{"formula": "hydroxylated m-HfO2(-111) with 2.3 terminal and 2.3 bridging OH per nm²", "case": "reaction O-TiCl3* + H2O → O-TiCl2(OH)* + HCl (co-reactant's ligand exchange; following O-H* + TiCl4 → O-TiCl3* + HCl; the grafted Ti is bonded to two O of the surface), 1.31 nm² supercell", "xc": "r2SCAN+rVV10", "length of the new titanium–oxygen bond in the reaction product [Å]": 1.80}